crystal  symmetry  system  functional  remark  result
ordered Cd0.125Zn0.875S  F-43m  -  r²SCAN  -  average volume per atom 20 Å³ per atom
Ba2Mg17  R-3m  -  r²SCAN+rVV10  -  average volume per atom 26 Å³ per atom
YP5  P21/m  -  r²SCAN  -  calculated band gap Eg 0.3 eV
Y2SiTe  R-3m  -  r²SCAN  -  E_f -1.3 eV per atom
AuSbTe  C2/m  (100) surface  the study of adsorption in HSE06+D4 (starting from r²SCAN+rVV10's structures)  -  H* adsorption energy ΔE_ads (hybrid DFT, HSE06+D4) 0.33 eV
Mg2FeAlTi2(PO4)6  R3  -  r²SCAN+U  -  rigidity modulus 70 GPa; Young's modulus (Y) 180 GPa
ordered W0.75Mo0.25S2  P-6m2  -  r²SCAN+D4  -  average volume per atom 18 Å³ per atom
BaPd2PbAs  P4/nmm  (112)-oriented surface, slab: large  RPBE  -  adsorption energy of atomic carbon at the GGA-RPBE level 3.30 eV; adsorption energy of atomic oxygen at the GGA-RPBE level 0.60 eV; ΔE_C* − ΔE_O* (RPBE) 2.697 eV
GeAsTe3  P21/m  -  r²SCAN+rVV10  -  theoretical density 6.15 g/cc; energy above the lowest-energy combination of other phases 52 meV atom⁻¹; cohesive energy 2.91 eV per atom; Fermi-level density of states 0.35 per eV per atom
SrAg2Ga  Pnma  (201)-oriented surface  r²SCAN  -  WF 3.3 eV
Ag2HgGeSe3S  Cm  Pd_{Ag}  the study of a defect (r²SCAN+rVV10, along one configuration coordinate)  -  Huang–Rhys parameter S of the defect center 8.0; acceptor-related photoluminescence bandwidth (room temperature) 0.21 eV
Ca2AgSn2  C2/m  (20-1)-oriented surface  r²SCAN  -  surface energy 0.6 J/m²
CsNaCdS2  I-4m2  (001)-oriented surface  r²SCAN  may be polar  surface energy 0.8 J/m²
HgP2  P63/mmc  (0001)-oriented surface  r²SCAN+rVV10  -  χ (semilocal DFT) 4.53 eV; depth of the valence band maximum below the vacuum level in semilocal DFT 4.98 eV
Ba3SrTa2O9  P-3m1  (01-12)-oriented surface  r²SCAN  may be polar  surface energy 1.2 J/m²
SrCa3Pt  Pbcm  -  r²SCAN  -  net magnetization 0.0 μB/atom
Mg3Nb2O8  C2/m  -  DD-RSH-CAM with spin-orbit coupling  -  calculated band gap Eg 7.7 eV
SrZn  Pnma  (101)-oriented surface  r²SCAN  -  WF 2.4 eV
stannite Cu2CdSiTe4  -  (001)-oriented surface  r²SCAN  -  valence band maximum below the vacuum level 4.8 eV
Cu3SbTe3  R-3  -  HSE06 with spin-orbit coupling where it matters, at 300 K  -  hole density-of-states effective mass (HSE06) 1.55 m_0
Ba5Ga5Sn  P-6m2  -  r²SCAN  -  theoretical density 5.59 g/cc; energy above the lowest-energy combination of other phases 9 meV atom⁻¹; cohesive energy 3.11 eV per atom; Fermi-level density of states 0.37 per eV per atom
Tl2Mg3Cl8  C2/m  (110)-oriented surface  r²SCAN+rVV10  -  surface energy 0.2 J/m²
GdMoC2  Pnma  -  r²SCAN  the magnetic order is undecided  maximum local magnetic moment 6.91 μB; magnetization 0.00 T; absolute value of the spin polarization at EF 0.00 %; ferromagnetic stabilization energy relative to the lowest competing magnetic order -4 meV per magnetic atom
ordered Mg0.75Cd0.25Te0.9375S0.0625  R3m  -  HSEsol  -  E_f -0.9 eV per atom
Tb2Er3Ge4  P21/c  -  r²SCAN  -  theoretical density 8.70 g/cc; energy above the lowest-energy combination of other phases -8 meV atom⁻¹; Fermi-level density of states 0.41 per eV per atom
Mg3FeO4  C2/m  -  r²SCAN+U  -  net magnetization 0.0 μB/atom
PdGe32Si31  P-43m  (211) surface  r²SCAN  -  surface energy 1.3 J/m²
CuCd2GaTe4  I-42m  -  HSE06  -  calculated minimum vertical gap between the valence and conduction bands 1.29 eV
Ti6O  P-31c  -  r²SCAN  -  theoretical density 4.73 g/cc; energy above the lowest-energy combination of other phases -12 meV atom⁻¹; cohesive energy 5.31 eV per atom; Fermi-level density of states 0.53 per eV per atom
Cu2BeGeS4  I-4  (101) surface  r²SCAN  -  surface energy 0.6 J/m²
Cd2Sb3Br  C2/c  -  r²SCAN+rVV10  -  calculated band gap Eg 1.1 eV
AcS  Fm-3m  (100)-oriented surface  r²SCAN  -  surface energy 0.6 J/m²